DFT results

1. gaseous AlMe2(CF3), name: dimethyl(trifluoromethyl)aluminium: binary-encounter-Bethe (BEB) theory on Hartree-Fock orbitals with an ωB97M-V threshold (remark: not checked against measurements) peak total electron-impact ionisation cross-section 12.4 Å², E(σ_max) for electron-impact ionization 88 eV
2. wurtzite-structure Al0.67Sc0.33N with 8.33% of its cation sites occupied by La, (0001) film at +3% biaxial strain, one quasi-random Al28Sc16La4N48 cell, uniform polarization reversal through the layered hexagonal structure: DFT-LDA (remark: not checked against measurements) barrier height for polarization switching 111.5 meV per formula unit, energy of the switched state referenced to the as-built state, dopants staying on the same sites 13.0 meV per formula unit, c-axis spontaneous polarization, half the polarization change on switching 81.0 μC/cm²
3. Ge(111), with one H on each top Ge atom, etch step (*Ge)SiHF2 + HF(g) → *GeH + SiHF3(g) (HF breaking the last Si-Ge back bond), 1.25 nm² cell: r²SCAN+rVV10 (remark: its k-points omit Γ, so the gap may be too wide) vacuum-referenced energy of the slab's lowest unoccupied state after reaction and desorption of any volatile product -3.20 eV
4. Ir(111)-(2×2)-O (θ = 1/4, fcc sites), C atom (bonded to 2 H and 2 C; one of 2 alike) of intact adsorbed BuSH, coverage 0.98 per nm²: r²SCAN+rVV10 shortest C–H bond length 1.09 angstrom, length of the longest carbon–hydrogen bond 1.10 angstrom, length of the shortest carbon–carbon bond 1.52 angstrom, d_max(C–C) 1.53 angstrom, perpendicular height above the outermost heavy atom of the adsorbate-free substrate 2.8 angstrom
5. Si(110) with H termination away from the reaction site, reaction SiH3* + H* → SiH2* + H2(g) (elimination from an adsorbed fragment; the group's H leaves with the other site's H) at two bonded surface atoms (Ge-SiH3 and Ge-H), 1.25 nm² cell: RPBE//r²SCAN+rVV10 (remark: not checked against measurements; may be too high, as the path was followed without spin; the path's product lies well above the lowest) reverse activation energy from the adsorbed products 0.45 eV
6. gas-phase reaction GaMe2(CF3) → GaMe(CF3) + Me: a collision-limit estimate on CCSD(T)//PBE0-D3(BJ) (remark: not checked against measurements) upper-limit estimate of log10(k∞ / s⁻¹) at T = 200 °C -18.3, upper-limit estimate of log10(k∞ / s⁻¹) at T = 300 °C -12.1, upper-limit estimate of log10(k∞ / s⁻¹) at T = 400 °C -7.7
7. (Sc, Ta) co-doped monoclinic HfO2 (P21/c) with 6.25% Sc and 6.25% Ta on the cation sites, stress-free, one quasi-random Hf28Sc2Ta2O64 cell: GGA-PBEsol (remark: not checked against measurements) shortest axis of the pseudocubic unit cell 5.086 angstrom, intermediate-length cell edge in the pseudocubic setting 5.164 angstrom, long-axis lattice parameter of the pseudocubic cell 5.261 angstrom
8. Al-doped m-Hf0.75Zr0.25O2 (P21/c), 12.5 cat% Al, with 3.12% compensating O vacancies, stress-free, one quasi-random Hf21Zr7Al4O62 cell: r²SCAN+rVV10 (remark: not checked against measurements) shortest axis of the pseudocubic unit cell 5.087 angstrom, intermediate-length cell edge in the pseudocubic setting 5.092 angstrom, long-axis lattice parameter of the pseudocubic cell 5.307 angstrom
9. Al(CH3CH(CH2)CH3)I(ad) dissociation to AlI(ad) + CH3CH(CH2)CH3(ad) over Al3Ti(110) with Al termination: rev-vdW-DF2 (remark: this method puts whole depositions too far uphill) reaction energy for separately adsorbed reactants and products 0.50 eV
10. non-crystalline HfO2 with 6.7 surface OH groups per square nanometer, HfCl4 adsorbed on a full inhibitor layer of aniline (bound by aniline + OH* → C6H6N* + H2O; 4.2 per nm²), less one molecule per cell,, 1.19 nm² cell: ωB97M-V//r²SCAN+rVV10 (remark: not checked against measurements; it binds more strongly between the inhibitors; one patch of a glass that a learned potential made) E_ads of the molecule (negative = bound) -1.04 eV
11. P at the (11-21)[1-100] symmetric tilt grain boundary in hcp Ru, substituting for Ru, 1.19 solute atoms per nm²: r²SCAN + Landauer transport (remark: this method missed its lab check on pure metals' clean boundaries; may not be converged) added area-specific resistance vs. the undoped boundary 0.107 fΩ m², RA product 0.503 fΩ m², electron reflection coefficient R (mean) 44.1 %, area-normalized Landauer conductance 0.8757 ×10¹⁵ S/m²
12. non-crystalline SiO2 with 4.1 surface OH groups per square nanometer, reaction [C4H9O3P]H* + HfCl4 → [C4H9O3P]HfCl3* + HCl at a full inhibitor layer of butylphosphonic acid (bound by BuPO3H2 + OH* → PC4H10O3* + H2O; 3.4 per nm²), 1.45 nm² cell, gas at 10 Pa: transition-state theory on rev-vdW-DF2//r²SCAN+rVV10 (remark: not checked against measurements; a chelated product may be lower; one patch of a glass that a learned potential made; the separated products may be too high; the slab has a lower form; with estimated vibrations) activation energy from the local Arrhenius slope for gaseous product desorption at 250 °C 0.31 eV, log10 of the rate coefficient for desorption of the gaseous product in s⁻¹ at 250 °C 12.4
13. Al centre with 3 N(CH3)2 groups adsorbed at the Al/Co-terminated (110) face of CoAl: rev-vdW-DF2 (remark: this method missed its lab check) adsorption energy (negative values indicate binding) -2.55 eV, formation energy w.r.t. Al(s) + CH4(g) + NH3(g) + H2(g) 2.42 eV
14. the gas-phase dissociation CHFBr → CFBr + H: PBE0-D3(BJ)//ωB97X-D3(BJ) (remark: not checked against measurements) bond dissociation energy D_0 3.39 eV
15. gaseous SiH3(OEt), name: ethoxysilane: ωB97M-V without VV10//ωB97X-D3(BJ) (remark: not checked against measurements) static isotropic electronic polarizability α_iso 8.61 Å3
16. amorphous MoO3 with 4.1 OH per nm² (a model of molybdenum's native oxide), reaction O-H* + MoO2Cl2 → O-MoO2Cl* + HCl at a full inhibitor layer of aniline (bound by aniline + OH* → C6H6N* + H2O; 2.7 per nm²), less one molecule per cell,, 1.46 nm² cell, gas at 10 Pa: transition-state theory on HSE06-D3(BJ)//r²SCAN+rVV10 (remark: not checked against measurements; a structure isn't fully relaxed; from a constrained structure, not a true saddle; one patch of a glass that a learned potential made; with estimated vibrations) lg(r_net / s⁻¹) per site, competing pathways excluded, T = 250 °C 0.2, lg(r_net / s⁻¹) per site, competing pathways excluded, T = 400 °C 0.1, lg(r_net / s⁻¹) per site, competing pathways excluded, T = 550 °C 0.1